Computed values

Formula & Space group & Functional & Remark & Formation energy [eV per atom] \\
\hline
orthorhombic Pb2SeTe & Pmmn & GGA-PBEsol & - & -0.44 \\
orthorhombic TlSbS3 & Cmc2_1 & LDA & - & -0.38 \\
cubic PtAgSb & F-43m & PET-MAD-S 1.6 (machine-learned potential) & - & -0.19 \\
tetragonal PtZrY & P4/nmm & AM05 & - & -0.77 \\
trigonal ScLiSTe & P3m1 & GGA-PBEsol & - & -1.43 \\
monoclinic B4N3P & Pm & LAK & doubtful: it includes the strain energy of another functional's geometry & -0.57 \\
tetragonal CuNi2Fe & P4/mmm & TM & - & -0.01 \\
Ag2HgGeTe2S2 & C2 & GGA-PBEsol & - & -0.14 \\
monoclinic Si2STe3 & Cm & PET-OMAD-S+D3(BJ) (machine-learned potential) & - & -0.12 \\
LiZnBO3 & P-1 & r²SCAN & - & -2.26 \\
hexagonal SnMgCa & P6_3mc & GGA-PBEsol & - & -0.57 \\
tetragonal AIS (AgInS2) & P-4m2 & PET-OMAD-S (machine-learned potential) & - & -0.42 \\